Computed values

Calculations on the reaction Al* + 3 F* + 2 SiCl4(g) → AlFCl2(g) + 2 SiFCl3(g) at the added Al atom (originally bonded to 5 F) on α-AlF3(01-12) with one added AlF3 unit (1.92 nm² cell) with ωB97M-V//r2SCAN+rVV10 (remark: r2SCAN+rVV10 missed its lab check on which materials etch) yield an energy change of the overall reaction per etched atom of 2.70 eV.
With DFT-HSE06, we obtain for Cl on O's site in amorphous In-Ga-Zn oxide (In:Ga:Zn = 5:1:3) (at an O site originally bonded to Zn at 1.99 Å, In at 2.08 Å, Zn at 2.12 Å, In at 2.19 Å) (remark: a learned potential made the glass; not checked against measurements; one site in one model; may include the glass's own relaxation; includes a lasting rearrangement of the glass) a (-/+) CTL below the CBM of -1.20 eV.
Calculations on a Ga atom (bonded to 4 O; 3.24 Å from the defect) at interstitial H (charge +1; as a hydroxyl; nearest metals Ga at 2.4 Å, Ga at 2.5 Å, Zn at 2.7 Å, Ga at 3.0 Å and Ga at 3.1 Å) in amorphous InGaZnO4 with DFT-r2SCAN (remark: such values missed their lab check; a learned potential made the glass) yield a ⁷¹Ga NMR quadrupolar coupling parameter C_Q of 10.4 MHz and a quadrupolar asymmetry of 0.24.
Calculations on Sn solute at the Rh Σ5(210)[001] STGB (fcc) (substituting for Rh, 1.24 solute atoms per nm²) with PBEsol + Landauer transport (remark: the same calculation in r2SCAN missed its lab check on pure metals' clean boundaries; may not be converged) yield an additional specific resistance due to the solute of 0.061 fΩ m², an areal resistance of 0.379 fΩ m², an electron reflection coefficient R (mean) of 47.0 % and an area-normalized Landauer conductance of 1.240 ×10¹⁵ S/m².